First-principles data

compound & symmetry & case & theory & direction-averaged hole mass m$_{h}$ (harmonic mean) [m₀] & largest atomic spin magnetic moment [μB] \\
\hline
GdSI & Pmmn & sheet, 2 layers & HSE06+D3(BJ) & 0.418 & 7.018 \\